When Fe2Si in P-3m1, no. 164 (sheared by +2.25% between the [0001] and [11-20] axes) is calculated with hybrid DFT (HSE06), the near-Fermi-level density of states (DOS, window half-width ≈ 0.2 eV) is 0.353 states/eV per atom, the spin polarization ratio near the Fermi energy is -41.97 % and the largest atomic spin magnetic moment is 3.095 μB.